Simulation summary

Al<sub>0.75</sub>Sc<sub>0.25</sub>N:La (16.7 cat%), layered hexagonal structure with the layers fixed flat (Al<sub>28</sub>Sc<sub>12</sub>La<sub>8</sub>N<sub>48</sub> SQS supercell, one configuration, coherent with wurtzite (0001) at -1% biaxial strain) was studied in HSE06 on r²SCAN+rVV10 geometries (remark: this method missed its lab check), where its computed energy gap (counting any defect levels) equals 2.9 eV.
Within HSE06 on r²SCAN+rVV10 geometries, Hf<sub>0.5</sub>Zr<sub>0.5</sub>O<sub>2</sub>:Gd (Pca2₁, 6.25% cation-site substitution, 1.56% of O sites vacant for charge balance) ((001) layer, -1% biaxial strain, one quasi-random Hf<sub>15</sub>Zr<sub>15</sub>Gd<sub>2</sub>O<sub>63</sub> structure, lowest polarization-inversion path found with no constraint on the path, 32 formula units) (remark: 4f levels left out) is found to have a computed energy gap (at the transition state) of 5.2 eV.
Within HSE06 on r²SCAN+rVV10 geometries, HfO<sub>2</sub>:Sr (Pca2₁, 3.12% cation-site substitution, 1.56% of O sites vacant for charge balance) ((001) layer, -3% biaxial strain, one quasi-random Hf<sub>31</sub>SrO<sub>63</sub> structure, lowest polarization-inversion path found with no constraint on the path, 32 formula units) is found to have a computed energy gap (at the transition state) of 5.7 eV.
tetragonal (P42/nmc) Hf0.5Zr0.5O2 with Sc on 6.25% of the cation sites and compensating vacancies on 1.56% of the O sites (clamped to the polar phase's (111) plane at -2% biaxial strain, in its own lowest orientation, one quasi-random Hf15Zr15Sc2O63 cell) was studied in HSE06 on r²SCAN+rVV10 geometries (remark: not checked against measurements; the tetragonal cell is distorted, and is tetragonal only on average), where its computed energy gap (counting any defect levels) equals 5.5 eV.
Within HSE06 on r²SCAN+rVV10 geometries, 6-layer MoS<sub>2</sub> with AbA BcB AbA BcB AbA BcB stacking (registry given bottom first, anions in caps) (remark: not checked against measurements) is found to have a computed energy gap of 1.5 eV.
Within HSE06 on r²SCAN+rVV10 geometries, gallium-doped tetragonal ZrO<sub>2</sub> (space group P42/nmc) with Ga on 6.25% of its cation sites and compensating vacancies on 1.56% of its O sites (on a (111) polar-phase template at +3% epitaxial strain, in its own energetically favored orientation, one Zr<sub>30</sub>Ga<sub>2</sub>O<sub>63</sub> quasirandom configuration) (remark: not checked against measurements; the tetragonal cell is distorted, and is tetragonal only on average) is found to have a computed energy gap (counting any defect levels) of 5.4 eV.
layered hexagonal (held flat) AlN with B on 16.7% of the cation sites (clamped to the wurtzite phase's (0001) plane at +1% biaxial strain, one quasi-random Al40B8N48 cell) was studied in HSE06 on r²SCAN+rVV10 geometries (remark: this method missed its lab check), where its computed energy gap (counting any defect levels) equals 4.4 eV.
Zn and Ti co-doped wurtzite AlN (8.33% and 8.33% of cation sites, respectively) ((0001) growth plane, -2% biaxial strain, disorder represented by a single quasi-random Al<sub>40</sub>Zn<sub>4</sub>Ti<sub>4</sub>N<sub>48</sub> supercell) was studied in HSE06 on r²SCAN+rVV10 geometries (remark: this method missed its lab check), where its computed energy gap (counting any defect levels) equals 3.0 eV.
Within DFT (PBEsol), monoclinic (P21/c) ZrO2 with La on 6.25% of the cation sites and Ta on 6.25% of the cation sites (clamped to the polar phase's (001) plane at 0% biaxial strain, in its own lowest orientation, one quasi-random Zr28La2Ta2O64 cell) (remark: not checked against measurements) is found to have a computed energy gap (counting any defect levels) of 3.5 eV.
a TiO<sub>2</sub>/SiO<sub>2</sub> superlattice (rutile phase, (101) stacking) (2 + 1 cation planes per period, cell relaxed to zero stress, P21/c) was studied in r²SCAN+rVV10 (remark: not checked against measurements), where its computed energy gap equals 2.4 eV.
Within DD-PBE0 on r²SCAN+rVV10 geometries, (In, Li) co-doped anatase TiO<sub>2</sub> (1 In_Ti + 1 Li_i in 8 f.u.) (lowest-energy configuration found, relaxed to zero stress, space group Cm) (remark: not checked against measurements) is found to have a computed energy gap of 3.5 eV.
Within DD-PBE0 on r²SCAN+rVV10 geometries, rutile TiO2 with 2 La for Ti and 2 interstitial Li in 8 formula units (lowest arrangement found, stress-free, space group Ima2) (remark: not checked against measurements) is found to have a computed energy gap of 4.5 eV.